Calculated properties

[r2SCAN] Pt3YbB2 (space group P6/mmm) (remark: doubtful: two programs disagree under PBEsol): mean NN distance = 2.404 Å, cell length c = 3.276 Å, ⟨d⟩ from the Pt site to its 4 NNs = 2.261 Å
[PBEsol] MoCrN2 (space group Cm), on the lattice of CrNbN2: mean NN distance = 2.104 Å, ⟨d⟩ from the Mo site to its 6 NNs = 2.149 Å
[r2SCAN] Ga2NbHf2 (space group P4/mbm), on the lattice of Ta2NbGa2: mean NN distance = 2.549 Å, ⟨d⟩ from the Hf site to its 6 NNs = 2.694 Å
[HSE06] magnesium phosphide (space group C2/m), -2.4% biaxial strain in the (001) plane, other dimensions held: mean NN distance = 2.494 Å, shortest Mg nearest-neighbour distance = 2.415 Å, first-shell Mg bond distance (max.) = 2.995 Å
[r2SCAN] Pd3Te8 (space group R-3), +2.4% uniaxial strain along [0001], other dimensions held: mean NN distance = 2.697 Å, shortest Te nearest-neighbour distance = 2.680 Å, first-shell Te bond distance (max.) = 3.240 Å
[r2SCAN] AuMgCaSi2 (space group I-4m2), on the lattice of SrMgAuSi2: mean NN distance = 2.656 Å, ⟨d⟩ from the Ca site to its 16 NNs = 3.378 Å
[r2SCAN] Au (space group Fm-3m), +2.4% uniaxial strain along [110] (remark: doubtful: the k-mesh, or the interpolation on it, may be too coarse): mean NN distance = 2.902 Å, shortest Au nearest-neighbour distance = 2.902 Å, mean transverse strain ε_trans = -1.208 %
[r2SCAN] AuSrGe2 (space group Cmcm), +2% biaxial strain in the (001) plane, other dimensions held: mean NN distance = 2.801 Å, shortest Ge nearest-neighbour distance = 2.563 Å, first-shell Ge bond distance (max.) = 2.728 Å
[r2SCAN] Sr3SiO (space group Pnma), +2.25% shear strain between [010] and [001]: mean NN distance = 2.683 Å, shortest Sr nearest-neighbour distance = 2.554 Å, first-shell Sr bond distance (max.) = 2.573 Å
[PBEsol] LuI3O9 (space group P21/c), on the lattice of EuI3O9: mean NN distance = 1.875 Å, ⟨d⟩ from the Lu site to its 9 NNs = 2.435 Å
[HSE06] In2S3 (space group R-3c), +1.8% shear strain between [11-20] and [1-100]: mean NN distance = 2.553 Å, shortest S nearest-neighbour distance = 2.547 Å, first-shell S bond distance (max.) = 2.725 Å
[r2SCAN] Ti2CaO4 (space group Cmcm), +1.5% shear strain between [100] and [001]: mean NN distance = 2.047 Å, shortest O nearest-neighbour distance = 1.966 Å, first-shell O bond distance (max.) = 2.396 Å
[PBEsol] bismuth oxyfluoride (space group R-3m), on the lattice of HoOF: mean NN distance = 2.275 Å, ⟨d⟩ from the Bi site to its 8 NNs = 2.329 Å
[r²SCAN+D3(BJ)] Ti2SnSe6 (space group P-31m), +1.2% shear strain between [11-20] and [1-100]: mean NN distance = 2.581 Å, shortest Sn nearest-neighbour distance = 2.683 Å, first-shell Sn bond distance (max.) = 2.703 Å
[r2SCAN] RuTiSrBaO6 (space group F-43m), +4.5% uniaxial strain along [111], other dimensions held: mean NN distance = 2.160 Å, shortest Ti nearest-neighbour distance = 1.998 Å, first-shell Ti bond distance (max.) = 1.998 Å
[r2SCAN] Al4GaPAs4 (space group R3m), +2.25% shear strain between [1-100] and [11-20]: mean NN distance = 2.421 Å, shortest Al nearest-neighbour distance = 2.375 Å, first-shell Al bond distance (max.) = 2.458 Å
[r2SCAN] Ni3Co2Ru2 (space group Cmmm), on the lattice of Fe2Co2Ni3: mean NN distance = 2.354 Å, ⟨d⟩ from the Ru site to its 12 NNs = 2.532 Å
[r2SCAN] C4Si (space group R3m), +2.4% uniaxial strain along [0001], other dimensions held: mean NN distance = 1.627 Å, shortest Si nearest-neighbour distance = 1.770 Å, first-shell Si bond distance (max.) = 1.945 Å
[r2SCAN] Ga2Sc2YN5 (space group R3m), on the lattice of YSc2In2N5: mean NN distance = 2.299 Å, ⟨d⟩ from the Ga site to its 6 NNs = 2.277 Å
[PBEsol] ZnIn2O4, sheet: mean NN distance = 2.040 Å, vertical height h between the lowest and highest atoms = 7.198 Å, unit-cell edge length a = 3.352 Å, d_avg (O site to first-shell neighbours) = 2.053 Å
[HSE06+D3] ScSiSe3 (space group P-31m), on the lattice of ScSiTe3: mean NN distance = 2.418 Å, d_avg (Se site to first-shell neighbours) = 2.336 Å
[r2SCAN] Mo4TaZr (space group Cmmm), +1.2% shear strain between [010] and [001]: mean NN distance = 2.739 Å, shortest Ta nearest-neighbour distance = 2.836 Å, first-shell Ta bond distance (max.) = 3.209 Å
[r2SCAN] Al4Au2Sc3 (space group C2/m), on the lattice of Sc3Au2Ga4: mean NN distance = 2.645 Å, ⟨d⟩ from the Al site to its 3 NNs = 2.533 Å
[r2SCAN] Ti2HfSiO8 (space group Pmmn), on the lattice of HfSn2SiO8: mean NN distance = 1.913 Å, ⟨d⟩ from the Ti site to its 6 NNs = 2.026 Å